Ag-doped Cu Σ5 (210)[001] symmetric tilt grain boundary (fcc), one solute atom per 0.86 nm²
functional: r2SCAN
remark: not checked against measurements
solute energy at the most stable free-surface site on either side of the fracture, relative to substitutional solution in bulk Cu (negative = segregates): -0.86 eV